Y2GeC (P63/mmc, #194) by r²SCAN => density 5.210 g/cm³, mean distance to the nearest neighbour 2.649 Å, lattice constant a 3.602 Å, lattice constant c 14.89 Å, mean distance from the Ge site to its 12 nearest neighbours 3.377 Å
Ti3InN (Pm-3m, #221), under biaxial strain of -2.4% in the (111) plane by mBEEF => energy relative to the unstrained cell 5.478 meV/atom, mean in-plane stress, positive in tension -3.688 GPa